DFT results

With evGW0@r2SCAN, we obtain for NaBaTiBiO6 in F-43m (+1% biaxial strain in the (001) plane, other dimensions held) a theoretical direct gap Eg,dir of 2.572 eV.

Calculations on Pb6CdS7 in I4/mmm (-1% biaxial strain in the (001) plane) with PBEsol yield a theoretical direct gap Eg,dir of 0.431 eV.

With PBEsol, we obtain for Cs2TeAt6 in I4/mmm a theoretical direct gap Eg,dir of 0.854 eV.

With HSE06, we obtain for Ga4AlN2As3 in Imm2 a theoretical direct gap Eg,dir of 1.058 eV.

With evGW0@r2SCAN, we obtain for MgPtO3 in P6322 a theoretical direct gap Eg,dir of 4.600 eV.

With M06-2X, we obtain for 3R-WS2 in R3m (uniaxial ε_[1-100] = +1.5%, ε⊥ = 0) a theoretical direct gap Eg,dir of 4.125 eV. Experiment gives unstrained WS2 (3R, R3m) a smallest direct gap of 2.06 eV (77 K, A exciton transition energy, exciton binding not added).

Calculations on C6H8O5 in P2/c (under 4 GPa pressure) with RS-DDH yield a theoretical direct gap Eg,dir of 5.612 eV.

With HSEsol, we obtain for ordered In0.8Al0.2P0.8Sb0.2 in Imm2 a theoretical direct gap Eg,dir of 0.893 eV.

With HSE06, we obtain for ordered ZnS0.625Se0.25Te0.125 in P3m1 ((0001) biaxial strain, ε = +1.5%) a theoretical direct gap Eg,dir of 1.249 eV and a median ħω of optical transitions of 6.657 eV.

Calculations on Sr2ZnPSb in Cmc21 (under 4 GPa pressure) with HSE06 yield a theoretical direct gap Eg,dir of 0.865 eV and a median ħω of optical transitions of 3.875 eV.

With PBEsol, we obtain for HfAl2F8 in C2/m ((010) biaxial strain, ε = +2%) a theoretical direct gap Eg,dir of 2.628 eV.

With HSE06+D3(BJ), we obtain for Hf2Sn3Se10 in C2/m ((001) biaxial strain, ε = +0.75%) a theoretical direct gap Eg,dir of 0.859 eV.